Calculated properties

Compound & Case & Functional & Remark & Core-level O 1s binding-energy shift (relative to O bonded to H and C in gaseous MeOH, after adding the adsorbate-free surface's work function) [eV] \\
\hline
Pt(111) (clean surface) & O atom (bonded to 3 Pt of the surface) of the adsorbed product of the step OMe* → O* + CH3* (earlier: OMe is adsorbed alone), θ = 0.94 nm⁻² & PBEsol ΔSCF on r2SCAN+rVV10 geometries & not checked against measurements; the program warned about the relaxation's electronic state; the product may have lower forms & -3.11 \\